Computed values

1. SbVAs2Cl2 (P-6m2, No. 187), cell parameters taken from SbVAs2Br2: GGA-PBE total magnetic moment per atom 0.13 μ_B/atom
2. Ge2Sn (P-3m1, No. 164): optB86b-vdW average DOS within approximately ±0.2 eV of the Fermi level 0.095 states/eV per atom
3. L12-ordered AgCu3: GGA-PBEsol formation energy from the elements 0.07 eV/atom
4. zinc-blende SiGe, biaxially strained by -1% in the (001) plane: r²SCAN lowest zone-center optical phonon frequency (negative if imaginary) 419.6 cm-1